When L12 Ni3Ge is calculated with PBEsol (remark: doubtful: the average over energy may be far from the value at the Fermi level itself, and can even change the other way), the DOS near E_F (about ±0.2 eV) is 0.589 states/eV per atom and the average Fermi velocity is 1.440 10⁵ m/s.